{"formula": "gaseous CFClI2⁺", "case": "doublet, rearranged, cation of: chlorofluorodiiodomethane", "xc": "ωB97X-D3(BJ)", "Hirshfeld spin density on Cl": 0.00, "Hirshfeld spin population on each I atom": 0.49}
{"formula": "gaseous WF5Cl⁺", "case": "doublet, cation of: chloropentafluorotungsten", "xc": "ωB97X-D3(BJ)", "Hirshfeld spin density on Cl": 0.97}
{"formula": "gaseous SiHClBr2⁻", "case": "doublet, anion of: dibromochlorosilane", "xc": "ωB97X-D3(BJ)", "Hirshfeld spin density on Cl": 0.06, "Hirshfeld spin population on each Br atom": 0.20}
{"formula": "gaseous SiOClBr⁺", "case": "doublet, cation of: bromochlorooxosilicon", "xc": "ωB97X-D3(BJ)", "Hirshfeld spin density on Cl": 0.03, "Hirshfeld spin density on Br": 0.04}
{"formula": "gaseous MoCpCl(CO)2⁻", "case": "doublet, anion of: dicarbonylchloro(cyclopentadienyl)molybdenum", "xc": "ωB97X-D3(BJ)", "Hirshfeld spin density on Cl": 0.08, "sum of the C and O Hirshfeld spin populations in each carbonyl ligand": 0.09}